1. CaMg2Au2Al2 (space group R-3m): r²SCAN DOS(E$_{F}$) 0.37 per eV per atom
2. NiAs-type IrSb: r²SCAN DOS(E$_{F}$) 0.45 per eV per atom
3. Ba$_{2}$Sc$_{2}$Bi$_{2}$As (space group I4/mmm, #139): r2SCAN+rVV10 DOS(E$_{F}$) 0.87 per eV per atom
4. Mn$_{2}$PtGa (space group P4/mmm, #123): r²SCAN DOS(E$_{F}$) 0.39 per eV per atom
5. CaCo$_{4}$In$_{6}$ (space group I$\bar{4}$2m, #121): r²SCAN DOS(E$_{F}$) 0.15 per eV per atom
6. Mg$_{2}$Pd$_{3}$Al$_{5}$ (space group Cmc2$_{1}$, #36): r²SCAN DOS(E$_{F}$) 0.30 per eV per atom
7. Ca$_{3}$YNi$_{8}$ (space group R3m, #160): r²SCAN DOS(E$_{F}$) 0.94 per eV per atom
8. Mg$_{3}$Cu$_{4}$Al$_{2}$ (space group C2/m, #12): r²SCAN DOS(E$_{F}$) 0.25 per eV per atom
9. TaIrB (space group Pmma): r²SCAN DOS(E$_{F}$) 0.33 per eV per atom
10. MnRu$_{4}$Al$_{3}$ (space group P4/mmm, #123): r²SCAN DOS(E$_{F}$) 0.54 per eV per atom
11. Ba3Zn9Al2 (space group Immm): r²SCAN DOS(E$_{F}$) 0.41 per eV per atom
12. Cu4ZnSn (space group F-43m): r²SCAN DOS(E$_{F}$) 0.20 per eV per atom
13. CaSc$_{5}$Bi$_{6}$ (space group C2/m, #12): r2SCAN+rVV10 DOS(E$_{F}$) 0.19 per eV per atom
14. Th2Zn2In (space group Cmmm): r²SCAN DOS(E$_{F}$) 0.65 per eV per atom
15. V$_{12}$Ga$_{3}$Ge (space group Pmmm, #47): r²SCAN DOS(E$_{F}$) 1.08 per eV per atom
16. LiPd$_{2}$Tl (space group I4/mmm, #139): r²SCAN DOS(E$_{F}$) 0.23 per eV per atom
17. LaPtCuAl$_{5}$ (space group Imm2, #44): r²SCAN DOS(E$_{F}$) 0.31 per eV per atom
18. PdPt$_{14}$Ga (space group Amm2, #38): r²SCAN DOS(E$_{F}$) 1.52 per eV per atom
19. Ti$_{2}$CuGa$_{3}$ (space group Cm, #8): r²SCAN DOS(E$_{F}$) 0.34 per eV per atom
20. Co$_{5}$Pt$_{6}$Cu (space group Cmmm, #65): r²SCAN DOS(E$_{F}$) 0.67 per eV per atom
21. SrAu$_{2}$Al$_{4}$ (space group Pnma, #62): r²SCAN DOS(E$_{F}$) 0.28 per eV per atom
22. HfPtZn$_{2}$ (space group F$\bar{4}$3m, #216): r²SCAN DOS(E$_{F}$) 0.40 per eV per atom
23. CaCu$_{2}$Ga$_{5}$ (space group Immm, #71): r²SCAN DOS(E$_{F}$) 0.25 per eV per atom
24. V$_{15}$Mn (space group Cmmm, #65): r²SCAN DOS(E$_{F}$) 1.34 per eV per atom
25. TaNbCTe$_{2}$ (space group P3m1, #156): r2SCAN+rVV10 DOS(E$_{F}$) 0.18 per eV per atom
26. W3MnB3 (space group Cmcm): r²SCAN DOS(E$_{F}$) 0.41 per eV per atom
27. TiRhGa3 (space group Pm-3m): r²SCAN DOS(E$_{F}$) 0.56 per eV per atom
28. Ca3Ni2Ge7 (space group Cmmm): r²SCAN DOS(E$_{F}$) 0.45 per eV per atom
29. Ru$_{6}$PdP$_{4}$ (space group P$\bar{6}$m2, #187): r²SCAN DOS(E$_{F}$) 0.65 per eV per atom
30. Ni$_{6}$PdPt$_{3}$ (space group P2$_{1}$/m, #11): r²SCAN DOS(E$_{F}$) 0.90 per eV per atom
31. CaZnGe (space group P6$_{3}$/mmc, #194): r²SCAN DOS(E$_{F}$) 0.095 per eV per atom
32. CaLaPtGa (space group Amm2, #38): r²SCAN DOS(E$_{F}$) 0.73 per eV per atom